Computed values

Crystal; Space group; System; Functional; Result
NbV2Cr; C2/m; -; PET-OMat-S (machine-learned potential); "Hill-averaged shear modulus G_H 33.09 GPa; E_VRH 93.68 GPa; enthalpy of mixing ΔH_mix from the Immm end members V3Cr and Nb3Cr 31.23 meV/atom; VRH Poisson's ratio 0.415; aggregate compressional wave velocity V_P 5.642 km/s; speed of sound (shear waves, polycrystal) 2.145 km/s"
CaPt2AlSi; P4/nmm; (100) surface, 16.5 Å film; HSE12; calculated band gap 0.00 eV